Simulation summary

1. orthorhombic Nd₂USe₅ (neodymium uranium selenide) (Pnma): r2SCAN+rVV10 (remark: 4f levels left out) energy above hull 0.0 meV/atom, density 7.48 g/cm³, net moment without 4f moments 0.00 μB per formula unit, formation energy with spin-orbit coupling -1.970 eV/atom
2. orthorhombic Na₂CoS₂ (sodium cobalt sulfide) (Ibam): DFT-r2SCAN energy above hull 1 meV/atom, cohesive energy 3.54 eV/atom, density 2.78 g/cm³